First-principles data

| compound | system | method | remark | ΔETS vs. neutral site + HF(g) [eV] | energy of the reaction-path end point relative to the neutral site and HF at infinite separation [eV] |
|---|---|---|---|---|---|
| a regular Si-Ge bond near the interface of SiO2 on Ge(001) | 0.2 Å into the amorphous SiO2 from interface 2, total charge 0, reaction: Si-Ge + HF → Si-F + H-Ge | r2SCAN+rVV10 | one path at one site in one model; an end point may not be fully relaxed; not checked against measurements | 0.93 | -0.83 |